Calculated properties

r²SCAN gives the near-interface C_Si centre for SiO2 on the polar faces of 4H-SiC, interface model 3 (distance 3.2 Å into the 4H-SiC layer from interface 1, 4H-SiC Si-face (0001) / SiO2, site with 4 bonds to C) (remark: one site in one model; shallow levels aren't counted) a q(EF = E_VBM), 4H-SiC of 0.00 e and a q at EF = E_CBM (4H-SiC) of -1 e.